Calculated properties

Q: What does PBE+U give for Na$_2$CoCrO$_4$ (space group C2/c)?
A: The cell parameter a is 11.21 Å, the unit cell dimension b is 5.941 Å, the cell parameter along the c axis is 5.139 Å and the angle β between the conventional lattice vectors a and c is 107.8 °.

Q: What does PBE0@PBE give for BaAg2SnS4 (space group I222)?
A: The computed band gap is 2.1 eV.
In experiments on it, the band gap is 1.88 eV (orthorhombic, single crystal).

Q: What does SevenNet-l3i5 (machine-learned potential) give for LuIn$_2$GaO$_6$ (space group R3)?
A: The compression modulus is 164 GPa.

Q: What does DFT-PBEsol give for NiAs-type CrTe (space group P63/mmc) (-2% biaxial strain in the (0001) plane)?
A: The net magnetic moment μ is 1.7 μB per atom.
Experiment gives unstrained CrTe (P63/mmc) a saturation moment per atom of 1.25 μB (0 K).

Task: estimate the DFT-PBE result for NaMgAs (space group P4/nmm) (-1.5% uniaxial strain along [001]) (remark: doubtful).
Answer: orientationally averaged electronic relative permittivity ε$_r$,∞ 8.404

Q: What does DFT-PBEsol give for MgBi$_2$O$_5$ (space group Cmcm) (at 6 gigapascals)?
A: The volume is 15 Å3/atom.

Task: estimate the DFT-PBEsol result for Al$_3$BN$_4$ (space group P$\bar{4}$3m) ((001) biaxial strain, ε = +3.6%).
Answer: volume 10 Å3/atom

Task: estimate the DFT-PBEsol result for TaNbO$_5$ (space group Pm) (uniaxially strained by +2% along [001]).
Answer: average electron effective mass 0.65 mₑ

Task: estimate the PBE+U result for Mn$_5$FeGa$_2$O$_{12}$ (space group Cm).
Answer: volume 10 Å3/atom

Q: What does DFT-r2SCAN give for TiNbN$_2$ (space group Imma) (fixed ZrNbN$_2$ cell)?
A: The mean nearest-neighbour distance is 2.230 Å and the average nearest-neighbor distance at the 6-coordinate Ti site is 2.231 Å.

Q: What does MACE-MPA-0 (machine-learned potential) give for CsSrClI$_2$ (space group P4/mmm)?
A: The ΔH$_f$ is -2.0 eV/atom.

Task: estimate the DFT-PBE result for In$_4$AlP$_5$ (space group R3m) ((10$\bar{1}$0) biaxial strain, ε = -1.2%).
Answer: harmonic mean of the directional hole effective masses 0.167 mₑ, ΔE vs. the undeformed cell 2.931 meV per atom and average in-plane stress (σ$_{xx}$ + σ$_{yy}$)/2 (tensile > 0) -1.540 GPa

Q: What does DFT-r2SCAN give for WSiC$_2$ (space group P3m1) (P3m1 chemical order, 12% hetero-pairs)?
A: The mean density of states in a window of roughly ±0.4 eV centred on E$_F$ is 0.322 states/eV per atom and the energy relative to the P63mc ordering is -146.4 meV per atom.

Task: estimate the DFT-PBEsol result for ZnGaAl (space group P4mm) (remark: doubtful: the cell is unstable against strain in DFT).
Answer: elastic modulus C$_{11}$ 107.1 GPa, elastic modulus C$_{12}$ 49.58 GPa, elastic modulus C$_{13}$ 53.49 GPa, elastic modulus C$_{33}$ 102.4 GPa and elastic modulus C$_{44}$ -61.76 GPa

Q: What does r2SCAN+rVV10 give for H4NBr (space group P-43m)?
A: The isotropic shear modulus μ (Hill approximation) is 13.66 GPa, the Hill Young's modulus E$_H$ is 34.57 GPa, the elastic modulus C$_{11}$ is 43.96 GPa, the elastic modulus C$_{12}$ is 14.82 GPa and the elastic modulus C$_{44}$ is 13.09 GPa.

Task: estimate the DFT (LDA) result for Pt4CuAl10 (space group I4/mmm) (+1.2% uniaxial strain along [110]).
Answer: mean density of states in a window of roughly ±0.4 eV centred on E$_F$ 0.367 states/eV per atom